Ni4LaSi2 in I4/mcm, no. 140, (101) surface, 7.7 Å thick film
functional: OFR2
electronic DOS in a window of about ±0.2 eV centered on the Fermi energy: 0.728 states/eV per atom